At the WC level, LaYO3 in P3m1 (remark: doubtful: it includes the strain energy of another functional's geometry) shows a formation energy of -3.62 eV/atom.

According to PBE+D3(BJ), PdTa2S4Se2 in Cm has a formation energy of -0.85 eV/atom.

At the PET-OMat-S (machine-learned potential) level, a sheet of ZrSnSe4 in P2/m (1 layer) (remark: doubtful: it includes the strain energy of another functional's geometry) shows a formation energy of -0.80 eV/atom.

At the r2SCAN+D3(BJ) level, Al2SeS in P3m1 (remark: doubtful: it includes the strain energy of another functional's geometry) shows a formation energy of -0.93 eV/atom.